We ran OFR2 on YCu2Si2 (space group I4/mmm, no. 139) and found that its theoretical energy band gap is 0.00 eV.

We ran r2SCAN+SOC on lead on the aluminum site (Pb_Al) in LaYAl2 (space group P4/mmm, no. 123) (1 of 16 replaced) and found that its DOS near E_F (about ±0.4 eV) is 0.474 states/eV per atom.